Calculated properties

Zr₂Zn₃ in P4/mbm, neutral Zr self-interstitial (Zrᵢ), 30-atom supercell, Zr-rich conditions by WC (remark: doubtful: it includes the strain energy of another functional's geometry) → E_f 0.40 eV
Ca₃Cu₇Ga₂ in C2/m, neutral Ca-site vacancy (V_Ca) (20-fold site), 36-atom simulation cell, with respect to the elemental phases by MACE-MPA-0 (machine-learned potential) → E_f 1.34 eV
Cs₂RbGaF₆ in Fm3̄m, neutral Cs antisite on the Rb site (Cs_Rb), 40-atom simulation cell, with respect to the elemental phases by BLYP (remark: doubtful: it includes the strain energy of another functional's geometry) → E_f 0.63 eV
Sc₃TlB in Pm3̄m, neutral Tl antisite on the Sc site (Tl_Sc), 35-atom simulation cell, with respect to the elemental phases by optB88-vdW (remark: doubtful: it includes the strain energy of another functional's geometry) → E_f 1.24 eV